auricupride (AuCu3) by vdW-DF3-opt1 → DOS near E_F (about ±0.4 eV) 0.292 states/eV per atom
titanium gold nitride (Ti3AuN2) in P63/mmc, no. 194, neutral Ti on the Au site, calculated in a cell of 48 atoms by r²SCAN+SOC → DOS near E_F (about ±0.4 eV) 0.559 states/eV per atom
Zr-Mn-Rh compound Zr4MnRh3 in P4/mmm, no. 123, (110) slab, film 11.4 angstroms in thickness by HSE (remark: doubtful) → E_vac − E_F 3.86 eV
Y3AsS2(100) in Immm, no. 71, film 5.9 angstroms in thickness by mBEEF → E_vac − E_F 2.89 eV
Au-Ag-Zn compound Au3Ag2Zn2 in C2/m, no. 12, (001) slab, film 18.9 angstroms in thickness by HISS (remark: doubtful: it includes the strain energy of another functional's geometry) → specific surface energy 1.26 J/m2
Sc-Zr-Ag compound Sc4ZrAg3 in P4/mmm, no. 123 by r²SCAN → length of lattice vector a 3.317 Å, cell length c 15.21 Å
Sr2Ag2NiO2Se2 in I4/mmm, no. 139 by GGA-PBEsol → transverse acoustic velocity v_T in polycrystalline form 2.231 km/s, θ_D^el 286.6 K
tantalum tungsten carbide (Ta5WC6) in C2/m, no. 12, Si on the C site (next to 4 Ta and 2 W), substitution level 1/18 by HSE (remark: doubtful: it includes the strain energy of another functional's geometry) → energy of substitution 3.34 eV
Sr-Sn compound Sr5Sn3 in Fmmm, no. 69, neutral Sr vacancy (5-fold site), calculated in a cell of 32 atoms by GGA-PBEsol (remark: doubtful: the moment doesn't fit the electron count, so bands are partly filled on this k-mesh) → total magnetization of the cell 1.276 μB, maximum spin magnetic moment on a single atom 0.125 μB
Mg-La-Y compound MgLaY in I4mm, no. 107, In on the Mg site, substitution level 1/9 by GGA-PBEsol → DOS near E_F (about ±0.4 eV) 1.182 states/eV per atom
niobium telluride (Nb5Te4) in I4/m, no. 87 by r²SCAN+SOC → DOS near E_F (about ±0.4 eV) 0.609 states/eV per atom
Mg-Ni compound MgNi2 in Fd-3m, no. 227, Mn on the Ni site, substitution level 1/16 by r²SCAN → DOS near E_F (about ±0.4 eV) 0.814 states/eV per atom, spin polarization around the Fermi energy -3.05 %, maximum spin magnetic moment on a single atom 3.526 μB
β1-Cu3Al, W on the Cu site (next to 4 Al and 4 Cu), substitution level 1/24 by OFR2 (remark: doubtful: it includes the strain energy of another functional's geometry) → energy of substitution 1.89 eV
barium strontium rhodium oxide (BaSrRhO3) in C2/m, no. 12 by r²SCAN → ΔE_f -2.24 eV per atom
UGeTe(100) in I4/mmm, no. 139, film 8.1 angstroms in thickness by LDA → magnetization M 0.63 Bohr magnetons per atom
palladium selenide (PdSe2) in Pa-3, no. 205, Mo on the Pd site, substitution level 1/8 by TASK → DOS near E_F (about ±0.4 eV) 0.540 states/eV per atom
rubidium potassium palladium fluoride (Rb2KPdF6) in I4/m, no. 87 by r²SCAN-L → DOS near E_F (about ±0.4 eV) 0.304 states/eV per atom
Ag-Al compound Ag4Al in I4/m, no. 87 by r²SCAN-L → calculated band gap 0.00 eV
Sr-Au-Bi compound SrAuBi in F-43m, no. 216, neutral Au vacancy, 24-atom supercell, elemental reference states by GAM → formation enthalpy 0.32 eV
VFe14Ir in Cmmm, neutral V-on-Fe antisite (site 2 of 6), 32-atom cell by r²SCAN (remark: doubtful) → DOS near E_F (about ±0.4 eV) 0.542 states/eV per atom, spin polarization around the Fermi energy -30.22 %, total magnetization of the cell 64.66 μB, maximum spin magnetic moment on a single atom 2.801 μB
In5GaPSb5 in Cm, neutral In vacancy (site 5 of 5), 36-atom cell, from the pure elements by HSE (remark: doubtful: it includes the strain energy of another functional's geometry) → formation enthalpy 2.96 eV
Co-Ag compound Co9Ag7 in P3m1, no. 156 by PET-OMat-S (machine-learned potential) → C44 27.96 GPa, ν_H 0.357
tantalum nickel phosphide (TaNi4P2) in P42/mnm, no. 136, (001) slab, film 8.7 angstroms in thickness by r²SCAN+rVV10 (remark: doubtful: it includes the strain energy of another functional's geometry) → specific surface energy 2.50 J/m2
InAl5Te3Se3 in Cm, no. 8 by rev-vdW-DF2 → ΔE_f -0.51 eV per atom